- Rb2PBr5, (100) film, about 12 Å thick (on the ordered crystal's own axes), with Cl for the outermost Br: DFT-PBEsol theoretical band gap 2.27 eV
- Ta2Pt4Ni3 (C2/m), (001) surface, 22.6 Å film: SG4 work function φ 4.73 eV
- Hf2AgCu (P4mm, tetragonal): DFT (r2SCAN) electronic density of states near the Fermi level (within about 0.2 eV) 0.518 states/eV per atom, Fermi velocity averaged over the Fermi surface 4.681 10⁵ m/s
- Y2Cu4SnGe3 (C222, orthorhombic): DFT-PBEsol electronic density of states near the Fermi level (within about 0.4 eV) 0.328 states/eV per atom
- YRhGa (Pnma, orthorhombic): SG4 electronic density of states near the Fermi level (within about 0.4 eV) 0.601 states/eV per atom
- ZrZnInAl (Pmmm), neutral In vacancy, 32-atom cell: DFT (LDA) electronic density of states near the Fermi level (within about 0.4 eV) 0.312 states/eV per atom
- CdZn3S3Te (Cm), (010) surface, 9.9 Å film: hybrid DFT (HSE06) ionization potential 6.07 eV
- CsTl2NbTe2Se2 (Fmm2, orthorhombic): PET-OMat-S (machine-learned potential) G_Hill 6.28 GPa, E_VRH 16.46 GPa, highest zone-center phonon frequency of the computed cell 306.7 cm⁻¹, E_mix (ref. CsTl2NbTe4 and CsTl2NbSe4, both I-42m) -19.20 meV atom⁻¹, Poisson's ratio ν_H in the Hill approximation 0.311, speed of sound (longitudinal, polycrystalline) 2.016 km s⁻¹
- Ag5ZnSb (P4/mmm), Li substituting for Zn, 1 in 4: DFT (r2SCAN) energy of substitution -0.39 eV
- CrPt5As (P4/mmm, tetragonal), Al_Pt (12-fold site), 1 in every 20 substituted: PBEsol+DMFT largest persistent d-electron local moment in the paramagnet 3.702 μ_B, largest instantaneous d-electron local moment 3.900 μ_B
- YCoGa (P31m, trigonal), Al_Ga, 1 in every 9 substituted: BEEF-vdW (remark: doubtful: it includes the strain energy of another functional's geometry) energy of substitution -0.01 eV
- BaLa5Sb6 (C2/m, monoclinic), (010) facet, t_film = 6.9 Å: hybrid DFT (HSE06) theoretical band gap 0.00 eV